DFT results

Ta$_{2}$WOs [Fm-3m] was studied in linear response in PBEsol, with spin-orbit coupling, where its electron-phonon coupling constant λ including spin-orbit coupling equals 0.17.
Within linear response in PBEsol, with spin-orbit coupling, Ca$_{3}$Pt$_{7}$B$_{2}$ [R-3m] is found to have an electron-phonon coupling constant λ including spin-orbit coupling of 0.14.
Within linear response in PBEsol, with spin-orbit coupling, La2BiO2 [I4/mmm] is found to have an electron-phonon coupling constant λ including spin-orbit coupling of 0.47.
ZrTaC2 [R-3m] was studied in linear response in PBEsol, with spin-orbit coupling, where its electron-phonon coupling constant λ including spin-orbit coupling equals 0.52.